Calculated properties

Formula, Case, Theory, Remark, ΔE_uptake of the ligand [eV]
HfF4(100) slab, "reaction Hf* + F* + H2O(g) → Hf(OH)* + HF(g) at a top Hf atom (originally bonded to 6 F), 1.52 nm² surface cell", r2SCAN+rVV10, not checked against measurements, 0.19